Calculated properties

compound & space group & theory & length of lattice vector a [Å] & lattice constant c [Å] & volumetric mass density [g/cm3] & average nearest-neighbor distance ⟨d_NN⟩ [Å] & avg. distance from Mg to its 4 NNs [Å] \\
\hline
Hg₂MgSe₂Te & I-4m2 & r²SCAN & 4.438 & 18.43 & 6.505 & 2.665 & 2.593 \\